DFT results

Crystal & Theory & Magnetic moment [Bohr magnetons per atom] \\
\hline
post-titanite CaGe₂O₅ & r²SCAN & 0.0 \\